Computed values

When Fe2Rh3Ir5 in C2/m is calculated with DFT-HSE06, the calculated band gap is 0.00 eV.